Task: estimate the r²SCAN+rVV10 result for tetragonal SbTe3 (space group P4/mmm).
Answer: density 6.69 g/cm3, E_hull (compound itself excluded from the hull) 124 meV/atom, cohesive energy 2.53 eV per atom and density of states at the Fermi energy 0.57 per eV per atom

Q: What does r²SCAN give for triclinic Mn4Fe3Al2 (space group P-1)?
A: The B0 is 103 GPa.

Q: What does r²SCAN give for the (21-31) surface of LaPt5 (space group P6/mmm)?
A: The surface energy is 1.72 J/m^2.

Task: estimate the evGW0 from r²SCAN result for tetragonal MgZnSn2As4 (space group I-4).
Answer: Eg^dir (evGW₀) 1.11 eV

Task: estimate the r²SCAN result for ScZnAl2 (space group P4/mmm).
Answer: modulus of rigidity (G) 76 GPa and modulus of elasticity in tension 178 GPa

Task: estimate the r²SCAN result for the (101) surface of trigonal Mn2In2Ge (space group P-3m1).
Answer: work function Φ 4.15 eV

Task: estimate the r²SCAN result for the (112) surface of orthorhombic Y2Ir2Al (space group Immm).
Answer: work function Φ 3.58 eV

Q: What does r²SCAN+U give for orthorhombic Co2SiO4 (space group Imma)?
A: The calculated direct gap Eg^dir is 2.73 eV.